Compound & Symmetry & Functional & Largest single-site spin moment (m$_{max}$) [μB] \\
\hline
LiMn2F5 & Cmcm & r2SCAN & 4.620 \\
NaPCrO4 & R-3 & r2SCAN & 3.760 \\